{"formula": "UNi", "sg": "P63/mmc, No. 194", "xc": "r2SCAN", "enthalpy of formation [eV atom⁻¹]": -0.03}
{"formula": "Tm2SeS2", "sg": "P1, No. 1", "xc": "r2SCAN", "enthalpy of formation [eV atom⁻¹]": -2.30}
{"formula": "LiP", "sg": "Pna21, No. 33", "xc": "r2SCAN", "enthalpy of formation [eV atom⁻¹]": -0.55}
{"formula": "ZrV2B6", "sg": "P6/mmm, No. 191", "xc": "PBE", "enthalpy of formation [eV atom⁻¹]": -0.81}
{"formula": "SrTiF6", "sg": "R-3, No. 148", "xc": "PBE0", "enthalpy of formation [eV atom⁻¹]": -3.80}
{"formula": "LiOsWO6", "sg": "Pbcn, No. 60", "xc": "r2SCAN+rVV10", "enthalpy of formation [eV atom⁻¹]": -1.86}
{"formula": "Hf2Ni", "sg": "I4/mcm, No. 140", "xc": "PBE", "enthalpy of formation [eV atom⁻¹]": -0.33}
{"formula": "Cs2Sr4I9", "sg": "P-1", "xc": "r2SCAN+rVV10", "enthalpy of formation [eV atom⁻¹]": -1.82}
{"formula": "Cs2WO4", "sg": "R3m, No. 160", "xc": "HSE06", "enthalpy of formation [eV atom⁻¹]": -2.15}
{"formula": "Mg3AsN", "sg": "Imma, No. 74", "xc": "r2SCAN", "enthalpy of formation [eV atom⁻¹]": -0.89}
{"formula": "BaAg3(PO4)2", "sg": "C2/m", "xc": "r2SCAN", "enthalpy of formation [eV atom⁻¹]": -1.85}
{"formula": "LaAcNiO4", "sg": "I4mm, No. 107", "xc": "r2SCAN", "enthalpy of formation [eV atom⁻¹]": -2.95}
{"formula": "Be4SiN4", "sg": "P3m1", "xc": "r2SCAN", "enthalpy of formation [eV atom⁻¹]": -1.19}
{"formula": "KLaAlF7", "sg": "P21, No. 4", "xc": "r2SCANh", "enthalpy of formation [eV atom⁻¹]": -4.02}
{"formula": "Pb2LaCl2F5", "sg": "Imm2, No. 44", "xc": "r2SCANh", "enthalpy of formation [eV atom⁻¹]": -2.98}
{"formula": "Sc4Ni2InSi4", "sg": "C2/m, No. 12", "xc": "r2SCAN", "enthalpy of formation [eV atom⁻¹]": -0.83}